MgO, mercury-on-magnesium substitution (HgMg), charge +1, spin 1/2, about D4h symmetry, nucleus: Mg with 6 O at 2.06 to 2.14 Å, 3.03 Å from the atom with the most spin, mean of 4 alike
functional: DD-PBE0 on HSE06 geometries
C$_{Q}$(²⁵Mg): 1.92 MHz
integrated spin magnetization in the atom's Voronoi volume: -0.004 electrons

gas-phase ligand exchange Ni(acac)2 + SiH(CH3)3 → NiH(acac) + Si(CH3)3(OC(CH3)(CHC(CH3)(O))), acac: acetylacetonate
functional: ωB97X-D3(BJ)
remark: a ground state's spin is unsure
distance between the Ni and O atoms of the reacting bond in the first reactant: 1.93 Å
Mayer bond index for the Ni-O bond that reacts in the first reactant: 1.03
Hirshfeld charge q_Ni in reactant 1: 0.42 e

VN (P-6m2), Cd migration by the vacancy mechanism, on V's site, paired with a vacancy of V
functional: PBEsol on r2SCAN geometries
remark: not checked against measurements; a structure wasn't relaxed in its final electronic state; activation energies built on it missed their lab check
migration barrier within the (001) plane: 2.81 eV
upper bound on the migration barrier for three-dimensional diffusion: 3.09 eV
peak energy of the highest impurity–vacancy exchange step, measured from the most strongly bound impurity–vacancy pair: 1.43 eV

W(110) clean surface, reaction Me* + H* → CH4 (ligand's removal by adsorbed hydrogen; following CH4 → Me* + H*), 1.13 nm² slab cell
functional: rev-vdW-DF2//r2SCAN+rVV10
remark: not checked against measurements
ΔE$_{rxn}$ (separated products): 0.96 eV
energy change of reaction up to the adsorbed products: 0.84 eV
desorption energy of the volatile product: 0.11 eV

OH⁻-induced cleavage of the Si-C bond of SiF$_{3}$-C$_{6}$H$_{5}$ in water (cluster model of an as-deposited or plasma-treated low-k film), with 3 extra explicit water molecules and 1 M etchant, via an associative route
functional: ωB97M-V/SMD//B3LYP-D4
remark: this method missed its lab check; no saddle was found, so a constrained structure stands in for it
first transition-state free energy with respect to infinitely separated reactants (silicon–oxygen bond formation and hydrogen transfer, 25 °C): 31.9 kJ mol⁻¹

V_O defect in the vicinity of the interface between a-Al$_{2}$O$_{3}$ and the (001) surface of SnO, 0.8 Å deep in amorphous Al$_{2}$O$_{3}$ from interface 2, site coordinated to 2 Al, E$_{F}$ = 0 measured from the SnO VBM, molecular O$_{2}$ reference
functional: HISS
remark: one site in one model; includes a wider rearrangement of the stack; not converged with the cell's size; a lower structure may be missing; not checked against measurements
E^f (q = +2): 5.93 eV

OH-terminated α-cristobalite SiO$_{2}$(101) with 4.9 single Si-OH groups per nm², band of the torsion of OH bonded to Hf (one mode per cell) at the reacting site before the step Hf-O-H* + TiCl4 → Hf-O-TiCl3* + HCl (earlier: HfCl4 binds at O-H and loses Cl as HCl, then H2O replaces the grafted group's Cl with OH, releasing HCl (three times)), lateral cell size 1.6 nm²
functional: PBEsol
remark: not checked against measurements; less sure, as it couples to atoms that were held
infrared band strength per cell for out-of-plane polarisation: 13 km/mol

zinc-blende GeSi (F-43m), Fe on Si's site, ordered model, charge -2, 4 unpaired electrons, no free-carrier scattering, 1e20 defects/cm³
functional: PBEsol (partly with r2SCAN force constants) + T-matrix and Boltzmann transport
remark: the same calculation in r2SCAN missed its lab check on dopants that give free carriers; leaves out scattering by the defect's spin or reorientation; the real, disordered material conducts heat much less well; sensitive to a small gap between the defect's levels
avg. phonon-defect scattering rate (ΔIFC only, f = 0.5 THz): 0.049 ns⁻¹
avg. phonon-defect scattering rate (ΔIFC only, f = 1 THz): 0.96 ns⁻¹
avg. phonon-defect scattering rate (ΔIFC only, f = 1.5 THz): 10 ns⁻¹
avg. phonon-defect scattering rate (ΔIFC only, f = 2 THz): 110 ns⁻¹
avg. phonon-defect scattering rate (ΔIFC only, f = 3 THz): 84 ns⁻¹
avg. phonon-defect scattering rate (ΔIFC only, f = 4 THz): 77 ns⁻¹

Nb$_{3}$Al (Pm$\bar{3}$n, cubic), unsupported (111) film with a thickness of 0.49 nm, made, thickness 7 atomic layers, two Al-terminated surfaces, T = 300 K, I ∥ [10$\bar{1}$]
functional: PBEsol + non-self-consistent spin-orbit coupling on rescaled r2SCAN geometries
remark: not checked against measurements; very sensitive to the Fermi level
width-normalized ballistic conductance: 2.70 G₀/nm
Sharvin conductance per unit cross section G$_{Sh}$/A: 0.433 ×10¹⁵ S/m²
ballistic G/A as a fraction of the bulk value: 0.463
conductivity ratio σ/σ$_{bulk}$ assuming equal, constant relaxation times: 0.414

gaseous BEt2, name: diethylboron
functional: binary-encounter-Bethe (BEB) theory on G0W0 levels//ωB97X-D3(BJ)
remark: this method missed its lab check
total electron ionization (EI) cross-section maximum: 14.6 Å²

monoclinic ZrO$_{2}$ (P2$_{1}$/c, monoclinic), nitrogen-on-oxygen substitution (NO), O sublattice position coordinated by 3 Zr atoms, mean separation 2.09 Å, total spin magnetization 1 μB (charge state +2), 0 μB (charge state +1), metastable state of the +1 defect
functional: DD-r2SCAN
remark: it has rearranged away from the named sites; one charge is never the lowest (negative U); the host also self-traps holes; such values missed their lab check
vertical optical emission energy, defect to valence band, charge +1 before capture: 0.84 eV
E$_{abs}$ for hole photoemission to the valence band from q = +2 (vertical): 3.92 eV

aqueous [Fe(CH2N5)2(H2O)4], octahedral, quintet, ligand bound by 2 ring N; ligand, in any protonation state: 5-aminotetrazolate
functional: ωB97M-V/SMD//B3LYP-D4 with 12 explicit outer waters
Σq_IAO(outer H2O): -0.16 e

hydroxyl-terminated alpha-Al$_{2}$O$_{3}$(0001) with 5.1 terminal and 5.1 bridging OH groups per square nanometer, surface Al atom (bonded to 4 O, and to Br of the adsorbate; 1.6 Å below the adsorbate-free surface's top heavy atom) beside reacted HBr (split into Br (on Al) and H (on O)), adsorbed at a surface density of 0.73 × 10¹⁴ per cm²
functional: r2SCAN on r2SCAN+rVV10 geometries
remark: other products may be lower
atoms-in-molecules (AIM) charge on Al in the ground state: 2.48 e
Bader charge on core-ionised Al, counting the hole's positive charge: 2.80 e

freestanding ($\bar{1}$11)-oriented monoclinic Hf$_{0.5}$Zr$_{0.5}$O$_{2}$ (P21/c) thin film with a thickness of 6 cation layers, alternating Hf/Zr layers, coverage of 2 H$_{2}$O per 44 Å² surface cell on each side
functional: r2SCAN+rVV10
remark: not checked against measurements; sensitive to the arrangement of H
bulk-referenced out-of-plane strain between cation planes 1 and 2 (labeled from the higher-vacuum-level side): 0.2 %
bulk-referenced out-of-plane strain between cation planes 2 and 3 (labeled from the higher-vacuum-level side): 0.3 %
bulk-referenced out-of-plane strain between cation planes 3 and 4 (labeled from the higher-vacuum-level side): 0.3 %
bulk-referenced out-of-plane strain between cation planes 4 and 5 (labeled from the higher-vacuum-level side): 0.3 %
bulk-referenced out-of-plane strain between cation planes 5 and 6 (labeled from the higher-vacuum-level side): 0.1 %

clean TiO$_{2}$ anatase (101), etch step *OH + *OH → *O + H2O(g) (H2O forming from OH and a neighbouring OH; once the site has reacted with 2 HBr), periodic slab with a lateral area of 1.16 nm²
functional: HSE06-D3(BJ)//r2SCAN+rVV10
remark: the initial surface may have a lower form
calculated pre-reaction bandgap of the thin slab with surface states: 2.82 eV
E$_{HOMO}$ (slab, before reaction, vs. vacuum): -8.01 eV
lowest unoccupied level of the slab relative to the vacuum level before reaction: -5.18 eV

an SnS-type monolayer of SnSiTe2 (Si and Te above, Sn and Te below), relaxed from a polar start
functional: r2SCAN
remark: not checked against measurements; another form is lower than the polar one
E$_{v}$ vs. top-surface vacuum level: -4.641 eV
energy of the conduction band bottom with the top-side vacuum level set to zero: -3.792 eV

Ni atom inserted into amorphous TiSi$_{2}$O$_{6}$, electron chemical potential at midgap
functional: PBEsol on r2SCAN geometries
remark: not checked against measurements; a learned potential made the glass
thermodynamically stable charge state: 1 e

amorphous BN (sp²-bonded) containing one interstitial Co atom, total charge -1, E$_{F}$ halfway between the band edges, sample mean over cells with the metal at each cell's lowest-energy site
functional: r2SCAN+rVV10 on r2SCAN geometries
remark: not checked against measurements; the glass is a bond-switching model; the guest binds to a flaw of the glass in some cells; the glass settled further in some cells
E$_{sol}$ vs. bulk Co: 0.80 eV
dissolution energy with respect to a free Co atom: -4.10 eV

a-InGaO (In:Ga = 1:1), O atom (neighbours In at 2.22 Å (which has 5 O), In at 2.24 Å (5 O), Ga at 2.24 Å (5 O), In at 2.30 Å (5 O); 2.42 Å from the defect) at an O vacancy (charge +2; the missing O was bonded to 2 In and 1 Ga; nearest metals In at 1.9 Å, In at 2.3 Å, Ga at 2.6 Å, Ga at 3.1 Å and In at 3.2 Å), 1 eV line broadening, absolute energy scale set by the measured peak of ZnO
functional: r2SCAN with half a core hole
remark: such values missed their lab check; a learned potential made the glass
X-ray absorption onset E$_{onset}$ at the O K edge (0.25 Mb criterion): 531.04 eV
spectral centroid E$_{c}$ of the oxygen K-edge absorption in the range 528 to 548 eV: 537.87 eV
O K-edge XAS peak position (1st of 2 peaks): 532.5 eV
O K-edge XAS peak position (peak 2 of 2): 535.6 eV

Cu (Fm$\bar{3}$m, cubic), substitutional Ag-P pair (both on Cu sites), 108-atom host supercell
functional: PBEsol on rescaled r2SCAN geometries
remark: the same calculation in r2SCAN missed its lab check on indium's pairs in Cu and Ag
E$_{b}$ of the most stable configuration found (E$_{b}$ > 0 for attraction): 0.003 eV

clean Pt(111) surface, O atom (bonded to H and C, and to Pt of the surface) of intact adsorbed EtOH, adsorbed at a surface density of 0.94 × 10¹⁴ per cm²
functional: r2SCAN+rVV10
bond distance R(O–H): 0.97 Å
bond distance R(O–C): 1.46 Å
oxygen–platinum bond distance to the surface: 2.28 Å
perpendicular height above the outermost heavy atom of the adsorbate-free substrate: 2.3 Å

InGaZnO$_{4}$ quenched into the amorphous state at 3 K ps⁻¹, O atom (bonded to 2 In, 1 Ga and 1 Zn; 3.98 Å from the defect) at interstitial H (charge +1; as a hydroxyl; nearest metals Ga at 2.3 Å, Ga at 2.6 Å, In at 2.8 Å, Zn at 2.9 Å and In at 3.0 Å)
functional: r2SCAN
remark: such values missed their lab check; a learned potential made the glass; includes a lasting rearrangement of the glass
¹⁷O quadrupole coupling constant (C_Q): 3.58 MHz
electric field gradient asymmetry parameter: 0.37

intermediate of the gas-phase reaction CoCp2 + Si(OH)3(Si(OH)3) → Co(Si(OH)3)Cp + Si(OH)3(cyclo[CHCHCHCHCH]), doublet, whose only reacting bonds are the old Co-C and the new Co-Si; second reactant: a molecular model of an oxygen vacancy, which is an Si-Si bond; surface modeled: silica
functional: r2SCAN-D4//ωB97X-D3(BJ)
remark: not checked against measurements
H$_{rel}$ (298 K, separated reactants as zero): -9.8 kJ mol⁻¹

H-decorated V_N near the interface between Al$_{2}$SiO$_{5}$ and GaN(0001), d = 1.5 Å into GaN, interface 1: Ga-polar GaN(0001)/Al$_{2}$SiO$_{5}$
functional: r2SCAN
remark: one site in one model; a metastable level in HSE06; the passivant doesn't stay bonded at the defect; includes a wider rearrangement of the stack; its depth differs with its charge; the same calculation in HSE06 missed its lab check
(+4/+3) charge transition level above the VBM of GaN: 2.02 eV
(+3/+2) charge transition level above the VBM of GaN: 0.39 eV

monoclinic HfO$_{2}$($\bar{1}$11) bearing 2.3 terminal OH and 2.3 bridging OH per nm² (hydroxylated), reaction O-H* + O-SiH2(NEt2)* → (O)2SiH2* + HNEt2 (later ligand exchange; following O-H* + SiH2(NEt2)2 → O-SiH2(NEt2)* + HNEt2; the grafted Si is bonded to one O of the surface), periodic cell with a 1.31 nm² cross section
functional: r2SCAN+rVV10
remark: other bonds change too
zero-point-energy contribution to the activation barrier: -0.11 eV
ΔZPE of the reaction to the separated products: -0.03 eV

β-Si$_{3}$N$_{4}$ (0001) surface without adsorbates, surface Si atom (bonded to 3 N and H; 0.4 Å below the adsorbate-free surface's top heavy atom; one of 3 alike) beside intact adsorbed trisilylamine, adsorbed at a surface density of 0.67 × 10¹⁴ per cm²
functional: HSE06 ΔSCF on r2SCAN+rVV10 geometries
remark: its lab check passed, but had no case like this; the surface is metastable, as it has a lower form; at best metastable, as a reacted form is lower
Si 2p3/2 BE (vs. E$_{vac}$ of the adsorbate-free surface, one-point calibration to experiment): 107.08 eV
ΔBE(Si 2p3/2) vs. the substrate peak: 0.27 eV

4-atom titanium nucleus on the surface of monolayer MoS$_{2}$, most stable structure located, not reacted with the substrate
functional: rev-vdW-DF2
remark: the same calculation in r2SCAN+rVV10 missed its lab check; the intact adatom is only metastable; rests on an intact structure that is metastable against reacting with the surface
E$_{b}$/n relative to isolated adatoms (positive = attractive): 1.12 eV
energy to remove one atom from the cluster as an isolated adatom: 0.68 eV

Si(100)-(2×1) slab with one NH$_{2}$ at the same end of every dimer in a row and one H at the opposite end, C atom (bonded to 3 H and C; one of 3 alike) of intact adsorbed GaEt3, adsorbed at a surface density of 0.85 × 10¹⁴ per cm²
functional: PBEsol ΔSCF on r2SCAN+rVV10 geometries
remark: its lab check passed, but had no case like this
C 1s BE (vs. E$_{vac}$ of the adsorbate-free surface, one-point calibration to experiment): 288.47 eV

an extra Mn atom in porous organosilicate glass (SiCOH) with two methyl groups to three Si, charge +1, mean over cells
functional: DD-PBE0 on r2SCAN geometries
remark: not checked against measurements; the glass is a bond-switching model; a lower path may be missing
diffusion barrier for 10 Å of travel starting at the global-minimum site: 0.68 eV

GaN, silver-on-gallium substitution (AgGa), charge +1, spin 3/2, about C3v symmetry, nucleus: Ga with 4 N at 1.93 to 1.95 Å, 3.24 Å from the atom with the most spin, mean of 6 alike
functional: r2SCAN on HSE06 geometries
remark: the isotropic part lacks core polarization; in a test radical the isotropic part was over 25% off the all-electron value
Fermi contact term for ⁶⁹Ga: -25.7 MHz
axial hyperfine coupling constant b of ⁶⁹Ga (with A∥ = a + 2b): 0.65 MHz

initially bare Al(111), then modified (added Cl: 7.3 per nm²), recoil ejection of Cl from the surface, kick along the outward normal to the Cl atom, which has 1 Cl-Al bond to the surface and is outermost, 0.83 nm² cell at 0 K
functional: r2SCAN molecular dynamics
remark: this method missed its lab check on differences between elements' cohesive energies; from the kinematics of one elastic head-on hit from behind, so not a sputtering threshold
minimum He ion energy needed to transfer the threshold recoil energy: 17.5 eV
minimum Ne ion energy needed to transfer the threshold recoil energy: 6.91 eV
minimum Ar ion energy needed to transfer the threshold recoil energy: 6.41 eV
minimum Kr ion energy needed to transfer the threshold recoil energy: 7.65 eV
minimum Xe ion energy needed to transfer the threshold recoil energy: 9.54 eV
critical electron-beam energy for recoil ejection: 94.5 keV

β-Ga$_{2}$O$_{3}$ (010) surface without adsorbates, Al atom (in C4H10AlO; bonded to C and O, and to 3 O of the surface) of reacted AlMe2(OiPr) (split into C4H10AlO (on Ga and O) and CH3 (on Ga)), adsorbed at a surface density of 0.73 × 10¹⁴ per cm²
functional: r2SCAN on r2SCAN+rVV10 geometries
remark: the surface is metastable, as it has a lower form; other products may be lower
atoms-in-molecules (AIM) charge on Al in the ground state: 2.42 e
Bader charge on core-ionised Al, counting the hole's positive charge: 2.72 e
increase in the adsorbate's Bader electron population with the core hole (an overestimate of the charge transfer): 0.31